Computed values

PBEsol on r2SCAN+rVV10 geometries gives a free-standing (001) slab of monoclinic (P21/c) ZrO2 with 6 cation layers (adsorbate density 4 H2O/27 Å² on each face) (remark: not checked against measurements; some molecules are loosely bound and turn easily; sensitive to the arrangement of H) an abs. face-to-face vacuum-level offset of 0.01 eV.
PBEsol on r2SCAN+rVV10 geometries predicts that a free-standing (100) slab of monoclinic (P21/c) HfO2 with 6 cation layers (adsorbate density 1 HF/27 Å² on each face) (remark: not checked against measurements; sensitive to the arrangement of H) has an abs. face-to-face vacuum-level offset of 0.00 eV.
LDA on r2SCAN+rVV10 geometries gives a freestanding (101)-oriented rutile TiO2 (P42/mnm) film 6 cation layers thick (2 by 1 cell, each surface having taken up 5 H2O for every 50 Å²) (remark: not checked against measurements; some molecules are loosely bound and turn easily; sensitive to the arrangement of H) an abs. face-to-face vacuum-level offset of 0.23 eV.
PBEsol on r2SCAN+rVV10 geometries predicts that a free-standing (010) film of 6 cation layers cut from polar orthorhombic (Pca21) Hf0.5Zr0.5O2 (polar axis c, Hf and Zr in alternate planes, with 2 × (O replaced by NH) on each face per 27 Å² cell) (remark: not checked against measurements; sensitive to the arrangement of H) has an abs. face-to-face vacuum-level offset of 0.00 eV.